O12 Ru1 Tm6 in R$\bar{3}$, no. 148
functional: DFT-HSE06
remark: 4f levels left out
calculated band gap: 0.94 eV

Ce1 Cl1 S1 in P2$_1$/c, no. 14
functional: DFT-HSE06
calculated band gap: 3.41 eV